Calculated properties

Task: estimate the GGA-PBEsol result for the band of the O-Si stretch of SiH3 bonded to O (mixed with the Si-O stretch of O bonded to Hf and Si; symmetric Hf-O stretch of O bonded to Hf and Si; one mode per cell) at the reacting site after the step Hf-O-H* + SiH3(NiPr2) → Hf-O-SiH3* + HNiPr2 (earlier: HfCl4 binds at O-H and loses Cl as HCl, then H2O replaces the grafted group's Cl with OH, releasing HCl (three times)) on Q³ α-cristobalite SiO₂(101) surface (4.9 SiOH nm⁻²) (cell area 1.6 nm²) (remark: not checked against measurements; the product may have lower forms; rough, from few k-points).
Answer: integrated IR absorption intensity per cell, summed over both in-plane polarisations 280 km/mol

Task: estimate the rev-vdW-DF2 result for the band of the bend of SiH bonded to three Si (2 modes per cell) at the reacting site after the step NH3(g) → NH2* + H* (at the two atoms of one dimer (bare Si and bare Si)) on bare Si(001)-2×1 (cell area 2.4 nm²) (remark: not checked against measurements; the product may have lower forms).
Answer: infrared band strength per cell for out-of-plane polarisation 0.3 km/mol